[r2SCAN+D4] Al7GaP4As4 in P1, neutral phosphorus-site vacancy (V_P) (site 1 of 4), 32-atom supercell (remark: doubtful: the moment doesn't fit the electron count, so bands are partly filled on this k-mesh): total spin moment per cell = 0.516 Bohr magnetons, maximum local spin moment = 0.050 Bohr magnetons